When an In atom (bonded to 6 O at 2.12 to 2.44 Å) in a-InGaZnO4 (cooling rate 270 K/ps) (sample 4, generated by quenching, no defect introduced) is calculated with r²SCAN with semicore states (remark: such values missed their lab check, which had only other elements; a learned potential made the glass), the ¹¹⁵In nuclear quadrupole coupling constant (C_Q) is 235 MHz.
When the gas-phase ion-pair formation e⁻ + Mo(EtCp)(CO)2(NO) → Mo(EtCp)(CO)(NO)⁻ + CO⁺ + e⁻ is calculated with ωB97M-V//ωB97X-D3(BJ) (remark: not checked against measurements), the Eth (thermochemical, 0 K) is 14.79 eV.
When the reaction Si-H* + SiH2(NEt2)2 → Si-SiH2(NEt2)* + HNEt2 (ligand exchange on a hydrogen-ended surface) on silicon (100)-(2×1) surface, dimer dangling bonds each saturated by one H (lateral cell area of 1.18 nm²) is calculated with r²SCAN+rVV10, the ZPE shift of the initial-state adsorption energy (before reaction) is 0.00 eV and the ZPE correction to the reaction energy, separated reactants → separated products is 0.07 eV.
We ran CCSD(T)//PBE0-D3(BJ) on the gas-phase reaction SeH(nPr) → SeH2 + propene (remark: not checked against measurements) and found that its Δ‡H at 298 K (one step) is 268.2 kJ/mol.
When a Zr atom (in C9H17N2Zr; bonded to 2 N and 5 C, and to O of the surface) of the adsorbed product of the step O-H* + ZrCp(NMe2)3 → O-Zr(C5H5)(NMe2)2* + HNMe2 on α-cristobalite SiO2(101) slab with single (Q3) silanols at a coverage of 4.9 nm⁻² (at a coverage of 0.61/nm²) is calculated with HSE06 ΔSCF on r²SCAN+rVV10 geometries (remark: not checked against measurements; the product may have lower forms; less sure for a transition metal in a compound), the core-level Zr 3d5/2 binding-energy shift (relative to Zr bonded to 3 N and 5 C in gaseous ZrCp(NMe2)3) is 0.96 eV.
When the reaction TiI4* + SiI3* → TiI3* + SiI4* on Si-terminated C49-TiSi2(021) (axes a < c < b) is calculated with optB88-vdW//rev-vdW-DF2 (remark: this method puts whole depositions too far uphill; the surface itself rearranges; an adsorbate has partly split), the ΔEr (each adsorbed species calculated separately) is 1.12 eV.
When gaseous TiCl3(NH3)⁺ (singlet, cation of: amminetrichlorotitanium) is calculated with ωB97X-D3(BJ), the stockholder (Hirshfeld) charge on Ti is 0.56 e, the Hirshfeld atomic charge of each Cl is 0.00 e and the Hirshfeld fragment charge of the coordinated ammonia molecule is 0.45 e.
We ran PBEsol (partly with r²SCAN force constants) + T-matrix and Boltzmann transport on a Nb_C center in 4H-carborundum (4H polytype, C k site, charge state +1, Nb relaxed off-site, free-carrier scattering neglected, directionally averaged) (remark: the same calculation in r2SCAN missed its lab check on dopants that give free carriers; the defect's scattering is probably a little low; from a small supercell, whose images affect the defect strongly) and found that its κ_lat(300 K) at a defect concentration of 1×10¹⁷ cm⁻³ is 421 W/mK, its κL at 300 K with 1 × 10¹⁸ defects/cm³ is 389 W/mK, its lattice thermal conductivity (LTC) with 1 × 10^19 defects/cm^3 at T = 300 K is 270 W/mK and its kph (300 K, defect conc. 1e20 cm⁻³) is 124 W/mK.
We ran LAK on r²SCAN geometries on a Zn atom (neighbours O at 1.91, 1.95, 2.05 and 2.09 Å; nearest metal Ga at 2.85 Å; 5.24 Å from the defect) at an O vacancy holding one H (charge 0; as H on metal; the missing O was bonded to 2 Ga and 1 Zn; nearest metals Ga at 1.7 Å, Ga at 2.1 Å, Zn at 2.2 Å, Ga at 3.1 Å and Ga at 3.3 Å) in amorphous gallium zinc oxide with an atomic Ga:Zn ratio of 2:1 (remark: not checked against measurements; a learned potential made the glass; it may ionize in a larger cell; the isotropic part lacks core polarization; this form is never the stable one in HSE06) and found that its a_iso(⁶⁷Zn) is 15.3 MHz, its principal ⁶⁷Zn hyperfine coupling constant of smallest magnitude is 14.3 MHz, its principal value of A(⁶⁷Zn) with the second-largest magnitude is 14.7 MHz and its ⁶⁷Zn hyperfine coupling Azz (largest-magnitude principal value) is 17.0 MHz.
When wurtzite Al0.67Sc0.33N with Gd on 2.08% of the cation sites (stress-free, one quasi-random Al31Sc16GdN48 cell, single domain) is calculated with DFT-PBEsol (remark: the same calculation in r2SCAN+rVV10 missed its lab check), the d33 is 31.0 pm/V, the d31 is -11.1 pm/V, the d15 is -2.8 pm/V and the d33,f with in-plane substrate clamping, along c is 14.87 pm/V.
We ran B2GP-PLYP-D3(BJ)//ωB97X-D3(BJ) on gaseous IrCp(C2H4)2 (name: (cyclopentadienyl)bis(ethylene)iridium) (remark: not checked against measurements; the ion is at best metastable) and found that its AEA is -0.55 eV and its vertical photodetachment energy of the anion is 0.39 eV.
We ran RPBE//rev-vdW-DF2 on SiF2CH3 adsorbed on Ru(0001) (remark: the same calculation in rev-vdW-DF2 missed its lab check) and found that its energy of formation from CH4(g), SiH4(g), HF(g) and H2(g) is -2.41 eV.
We ran PBEsol on r²SCAN+rVV10 geometries on rutile TiO2 ((101) film at -3% biaxial strain, space group P21/c, the ideal rutile cell's axes) (remark: not checked against measurements) and found that its average Born effective charge of Ti along the a axis is 6.58 e, its average Born effective charge of Ti along the b axis is 6.41 e, its mean cc component of the Born effective charge tensor of Ti is 7.52 e, its average Born effective charge of O along the a axis is -3.29 e, its average Born effective charge of O along the b axis is -3.20 e and its mean cc component of the Born effective charge tensor of O is -3.76 e.
We ran PBE0-D3(BJ)/SMD//B3LYP-D4 on aqueous Si–N cleavage of the Si(OH)3-N(SiH3)2 cluster model of SiN_x with water as the reactant and HF as the promoter (3 additional explicit H₂O, etchant at 1 mol L⁻¹, associative reaction path) (remark: this method missed its lab check; ωB97M-V's Si-N barriers are far below those from measured etch rates) and found that its Gibbs energy of activation at 25 °C taken as the largest increase from the reactants or any preceding minimum is 84.8 kJ/mol and its common logarithm of the transition-state theory (TST) rate per bond per second in 1 molar etchant at 25 °C is -2.1.
When an inhibitor layer of butanethiol (bound by BuSH + OH* → C4H9S* + H2O) on OH-terminated amorphous Ta2O5 (4.7 OH nm⁻²) (slab cell with a surface area of 1.27 nm²) is calculated with HSE06-D3(BJ)//r²SCAN+rVV10 (remark: r2SCAN+rVV10 missed its lab check on layers' densities and losses; one patch of a glass that a learned potential made; the slab has a lower form), the mean reaction energy of the molecules added between 0 and 0.8 per nm² is -0.50 eV, the mean reaction energy of the molecules added between 0.8 and 1.6 per nm² is -0.25 eV and the mean reaction energy of the molecules added between 1.6 and 2.4 per nm² is -0.06 eV.
When the gas-phase ion-pair formation e⁻ + AlCl(OSiMe3) → AlCl⁻ + OSiMe3⁺ (rearranged) + e⁻ is calculated with CCSD(T)//ωB97X-D3(BJ) (remark: not checked against measurements), the Eth (thermochemical, 0 K) is 9.60 eV.